Computed values

| Formula | System | Functional | Remark | Result |
|---|---|---|---|---|
| mono-Cl-terminated Si(100)-(2×1) (one Cl bonded to each dimer atom) | etch step Cl2(g) → Cl (held as an anion, near the surface but with no covalent bond to it) + Cl (on the site's own Si and its neighbour Ge), with the surface's Si-Ge (the named bond) parted (the first reaction of Cl2 near the Si-Ge dimer bond of (*Ge)2(*GeCl)SiCl; Ge in place of three of the site's Si neighbours), 1.18 nm² cell | transition-state theory on RPBE//r2SCAN+rVV10 | r2SCAN+rVV10 missed its lab check on barriers; another bond may react more easily | log10 of the rate of crossing the barrier in s⁻¹ (from the gas at 1 Torr, per free site, 25 °C) -18.7; log10 of the rate of crossing the barrier in s⁻¹ (from the gas at 1 Torr, per free site, 250 °C) -9.6; log10 of the rate of crossing the barrier in s⁻¹ (from the gas at 1 Torr, per free site, 600 °C) -4.6 |
| Si0.5Ge0.5(100)-2×1 with one Cl saturating the dangling bond of each dimer atom | etch step (*Ge)(*Si)(*SiCl)GeCl + HCl(g) → (*Si)(*SiCl)GeCl2 + *GeH (HCl breaking the Ge-Ge back bond), at the Ge that starts bonded to Cl at 2.16, Si at 2.40, Si at 2.47 and Ge at 2.44 Å, whose 2.44 Å bond breaks, 1.22 nm² cell | transition-state theory on HSE06-D3(BJ)//r2SCAN+rVV10 with a ωB97M-V cluster correction | r2SCAN+rVV10 missed its lab check on barriers; a lower path may exist; one random arrangement of the alloy | log10 of the rate of crossing the barrier in s⁻¹ (from the gas at 1 Torr, per free site, 25 °C) -32.1; log10 of the rate of crossing the barrier in s⁻¹ (from the gas at 1 Torr, per free site, 250 °C) -17.2; log10 of the rate of crossing the barrier in s⁻¹ (from the gas at 1 Torr, per free site, 600 °C) -9.1; log10 of the rate constant of crossing the barrier in s⁻¹ (from the adsorbed state, 25 °C) -25.4 |
| OH-functionalized amorphous SiO2 at 4.1 OH/nm² | etch step (*O)SiF3 + H2(g) → *OH + SiHF3(g) (H2 breaking the last Si-O back bond; once the site has reacted with 2 HF), at the Si that starts bonded to F at 1.56, F at 1.57, F at 1.57 and O at 1.60 Å, whose 1.60 Å bond breaks, 1.45 nm² cell | transition-state theory on rev-vdW-DF2//r2SCAN+rVV10 | r2SCAN+rVV10 missed its lab check on barriers; one patch of a glass that a learned potential made; one site of one small amorphous model; the surface is metastable, as it has a lower form | log10 of the rate of crossing the barrier in s⁻¹ (from the gas at 1 Torr, per free site, 25 °C) -34.8; log10 of the rate of crossing the barrier in s⁻¹ (from the gas at 1 Torr, per free site, 250 °C) -18.3; log10 of the rate of crossing the barrier in s⁻¹ (from the gas at 1 Torr, per free site, 600 °C) -9.5 |
| otherwise H-saturated Ge(001)(2×1) | reaction NH3(g) → NH2* + H* (dissociative adsorption) at the two atoms of one dimer (bare Ge and bare Ge), 2.56 nm² cell | transition-state theory on HSE06-D3(BJ)//r2SCAN+rVV10 | r2SCAN+rVV10 missed its lab check on barriers | log10 of the rate of crossing the barrier in s⁻¹ (from the gas at 1 Torr, per free site, 300 °C) 1.0; log10 of the rate of crossing the barrier in s⁻¹ (from the gas at 1 Torr, per free site, 400 °C) 1.1; log10 of the rate of crossing the barrier in s⁻¹ (from the gas at 1 Torr, per free site, 500 °C) 1.3; log10 of the rate constant of crossing the barrier in s⁻¹ (from the adsorbed state, 300 °C) 2.0; log10 of the rate constant of crossing the barrier in s⁻¹ (from the adsorbed state, 400 °C) 3.5; log10 of the rate constant of crossing the barrier in s⁻¹ (from the adsorbed state, 500 °C) 4.6 |
| otherwise H-covered Si(001)-2×1, with one P atom in the nearest like top site that isn't bonded to the site | reaction SiH2Cl2(g) → SiH2Cl* + Cl* (dissociative adsorption) at the two atoms of one dimer (bare Si and bare Si), no H on P, 2.36 nm² cell | transition-state theory on HSE06-D3(BJ)//r2SCAN+rVV10 | r2SCAN+rVV10 missed its lab check on barriers | log10 of the rate of crossing the barrier in s⁻¹ (from the gas at 1 Torr, per free site, 400 °C) 4.5; log10 of the rate of crossing the barrier in s⁻¹ (from the gas at 1 Torr, per free site, 600 °C) 3.8; log10 of the rate of crossing the barrier in s⁻¹ (from the gas at 1 Torr, per free site, 800 °C) 3.4; log10 of the rate of crossing the barrier in s⁻¹ (from the gas at 1 Torr, per free site, 1000 °C) 3.2 |
| bare monoclinic WO3(001) | etch step NF3(g) → 2 F (each on 1 W) + NF (on 1 O) (NF3 breaking its N-F bond), 1.08 nm² cell | transition-state theory on ωB97M-V//r2SCAN+rVV10 | not checked against measurements | log10 of the rate of crossing the barrier in s⁻¹ (from the gas at 1 Torr, per free site, 25 °C) -14.7; log10 of the rate of crossing the barrier in s⁻¹ (from the gas at 1 Torr, per free site, 250 °C) -7.9; log10 of the rate of crossing the barrier in s⁻¹ (from the gas at 1 Torr, per free site, 600 °C) -4.0; log10 of the rate constant of crossing the barrier in s⁻¹ (from the adsorbed state, 25 °C) -10.2; log10 of the rate constant of crossing the barrier in s⁻¹ (from the adsorbed state, 250 °C) -0.6; log10 of the rate constant of crossing the barrier in s⁻¹ (from the adsorbed state, 600 °C) 4.6 |
| 4H-SiC(000-1), with one F on each top C atom | etch step F2(g) → F (near the surface, with no covalent bond to it) + F (on its neighbour Si), with the surface's C-Si parted (the first reaction of F2 near the C-Si back bond of (*Si)3CF), 0.98 nm² cell | transition-state theory on rev-vdW-DF2//r2SCAN+rVV10 | r2SCAN+rVV10 missed its lab check on barriers; another bond may react more easily; on the hexagonally stacked one of this polytype's two terraces | log10 of the rate of crossing the barrier in s⁻¹ (from the gas at 1 Torr, per free site, 25 °C) -13.0; log10 of the rate of crossing the barrier in s⁻¹ (from the gas at 1 Torr, per free site, 250 °C) -6.4; log10 of the rate of crossing the barrier in s⁻¹ (from the gas at 1 Torr, per free site, 600 °C) -2.7 |
| hydroxylated m-HfO2(-111) with 2.3 terminal and 2.3 bridging OH groups per nm² | reaction (O)2Hf(C5H5)(NMe2)* + H2O → (O)2Hf(C5H5)(OH)* + HNMe2 (co-reactant's ligand exchange; following O-H* + HfCp(NMe2)3 → O-Hf(C5H5)(NMe2)2* + HNMe2 and then O-H* + O-Hf(C5H5)(NMe2)2* → (O)2Hf(C5H5)(NMe2)* + HNMe2; the grafted Hf is bonded to three O of the surface), 1.31 nm² cell | transition-state theory on RPBE//r2SCAN+rVV10 | r2SCAN+rVV10 missed its lab check on barriers; the barrier may be largely the molecule's release from another site | log10 of the rate of crossing the barrier in s⁻¹ (from the gas at 1 Torr, per free site, 300 °C) 1.6; log10 of the rate of crossing the barrier in s⁻¹ (from the gas at 1 Torr, per free site, 400 °C) 1.7; log10 of the rate constant of crossing the barrier in s⁻¹ (from the adsorbed state, 100 °C) 5.7; log10 of the rate constant of crossing the barrier in s⁻¹ (from the adsorbed state, 200 °C) 7.3; log10 of the rate constant of crossing the barrier in s⁻¹ (from the adsorbed state, 300 °C) 8.3; log10 of the rate constant of crossing the barrier in s⁻¹ (from the adsorbed state, 400 °C) 9.0 |
| otherwise H-passivated C(111) diamond surface | reaction C2H2(g) → C2H2* (addition to dangling bonds; one C atom bonds to the bare site) at a bare C atom, a neighbouring C bears H, 0.88 nm² cell | transition-state theory on ωB97M-V//r2SCAN+rVV10 with a CCSD(T) cluster correction | r2SCAN+rVV10 missed its lab check on barriers | log10 of the rate of crossing the barrier in s⁻¹ (from the gas at 1 Torr, per free site, 700 °C) 2.4; log10 of the rate of crossing the barrier in s⁻¹ (from the gas at 1 Torr, per free site, 900 °C) 2.6; log10 of the rate of crossing the barrier in s⁻¹ (from the gas at 1 Torr, per free site, 1100 °C) 2.8 |